Simulation summary

crystal, case, functional, remark, result
bare Ru(0001), "reaction HfCl4 → HfCl3* + Cl* at a full inhibitor layer of aniline (bound by aniline → C6H6N* + ½ H2; 1.9 per nm²), 1.57 nm² cell, gas at 10 Pa", transition-state theory on rev-vdW-DF2//r2SCAN+rVV10, "not checked against measurements; the product can fall back, so it assumes a further step that takes 1 s; with estimated vibrations", "log10 of the net turnover frequency in s⁻¹ at 150 °C, neglecting competing reactions 2.7; log10 of the net turnover frequency in s⁻¹ at 250 °C, neglecting competing reactions 2.3; log10 of the net turnover frequency in s⁻¹ at 350 °C, neglecting competing reactions 2.0"
HI on N-terminated ε-TaN(101̄1), -, detailed balance with unit sticking on optB88-vdW//rev-vdW-DF2, "the same calculation in rev-vdW-DF2 missed its lab check on binding energies; some starts fell apart, so it may be short-lived", "desorption rate constant at 200 °C, log10(k/s⁻¹) 3.2; desorption rate constant at 300 °C, log10(k/s⁻¹) 5.3; desorption rate constant at 400 °C, log10(k/s⁻¹) 6.7"
the gas-phase dissociative ionization e⁻ + B2Cl4 → BCl2BCl⁺ + Cl + 2 e⁻, parent molecule: diboron tetrachloride, B2GP-PLYP-D3(BJ)//ωB97X-D3(BJ), not checked against measurements, thermodynamic threshold (T = 0 K) 12.22 eV
InGaZnO₄ in the amorphous phase, "O atom (bonded to 2 Ga and 1 Zn at 1.81 to 1.96 Å), defect-free, quenched sample 3", r2SCAN with semicore states, such values missed their lab check; a learned potential made the glass, nuclear quadrupole coupling constant C_Q of ¹⁷O 5.87 MHz
"Sn replacing Zn, plus added H, near the interface of an amorphous Al₂O₃ layer on amorphous InGaZn₄O₇", 0.3 Å into the amorphous InGaZn4O7 from interface 1, TASK, one site in one model; shallow levels aren't counted; its depth differs with its charge, "stable charge state at the VBM of amorphous InGaZn₄O₇ 3 e; equilibrium defect charge in the n-type limit, E_F = E_C of amorphous InGaZn₄O₇ 1 e"
alpha-quartz SiO₂, "zirconium-vacancy pair (ZrSi–VSi), charge -1, spin 1/2, about C1 symmetry, nucleus: Zr with 6 O at 1.96 to 2.42 Å, part of the defect, 2.42 Å from the atom with the most spin", DD-PBE0 on HSE06 geometries, -, ⁹¹Zr quadrupole coupling constant C_Q -62.2 MHz; net spin within the atom's Voronoi cell -0.004 electrons
adsorbed GeCl₄ on unpassivated Si(100) with a p(2×2) buckled-dimer reconstruction, "coverage 0.85 per nm², intact", RPBE-D3//r2SCAN+rVV10, "the same calculation in r2SCAN+rVV10 missed its lab check; at best metastable, as a reacted form is lower in r2SCAN+rVV10", adsorption energy E_ads (negative = exothermic) -0.41 eV
gaseous CFCl2⁻, "singlet, anion of: dichlorofluoromethyl radical", ωB97X-D3(BJ), -, distance between the carbon and fluorine atoms 1.380 Å; C–Cl distance (center to ligand) 1.931 Å; Cl–C–Cl angle 102 °; Cl–C–F interatomic angle 101 °